Calculated properties

crystal & case & method & remark & nuclear quadrupole coupling constant C_Q of ¹⁷O [MHz] \\
\hline
a-InGaZnO$_{4}$ at a low density of 5.24 g/cm³ & O atom (bonded to 1 In and 3 Zn at 1.92 to 2.17 Å), defect-free, quenched sample 5 & r²SCAN with semicore states & such values missed their lab check; a learned potential made the glass & -2.19 \\